Calculated properties

BaIr2Cu [R3m]; DFT (r2SCAN) (remark: metallic, and in good metals electrons carry most of the heat); Pugh's ratio B/G: 2.59; vl: 3.71 km/s; transverse sound velocity: 1.88 km/s; average sound velocity: 2.10 km/s; T_Debye: 220 K; glass limit of κ_lat: 0.51 W/mK